Computed values

Y:HfO2, monoclinic P21/c, with Y on 6.25% of cation sites, compensating V_O on 1.56% and uncompensated V_O on 3.12% of O sites, fully relaxed, single Hf30Y2O61 SQS by LDA (remark: not checked against measurements; an electronic state is unsure) → energy relative to the polar Pca21 phase -27.0 meV per formula unit
C-doped tetragonal HfO2 (P42/nmc) with 6.25% of the cation sites substituted, fully relaxed, single Hf30C2O64 SQS by r2SCAN (remark: the same calculation in r2SCAN+rVV10 missed its lab check; the tetragonal cell is distorted, and is tetragonal only on average) → energy relative to the polar Pca21 phase 23.8 meV per formula unit
monoclinic (P21/c) ZrO2 with Al on 3.12% of the cation sites, Sc on 3.12% of the cation sites and compensating vacancies on 1.56% of the O sites, stress-free, one quasi-random Zr30AlScO63 cell by r²SCAN+rVV10 (remark: not checked against measurements) → energy relative to the polar Pca21 phase -33.4 meV per formula unit
Bi-doped antipolar orthorhombic Pbca ZrO2 with 18.8% Bi on the cation sites and 4.69% charge-compensating O vacancies on the O sites, fully relaxed, single Zr26Bi6O61 SQS by PBEsol (remark: not checked against measurements; a more distorted form of the stress-free polar phase is lower) → energy relative to the polar Pca21 phase 0.6 meV per formula unit